{"formula": "Cd2 O3 Zn1", "sg": "P-3m1, trigonal", "xc": "PBEsol+D3(BJ)", "D(E) averaged from about 0.4 eV below to about 0.4 eV above EF [states/eV per atom]": 0.030}